Compound, Symmetry, Functional, Weak ferromagnetic moment per magnetic atom [μB], Canting angle [°]
orthorhombic ordered Sr0.375Ca0.625MnO3, Pmc21, r2SCAN with spin-orbit coupling, 0.058, 1.17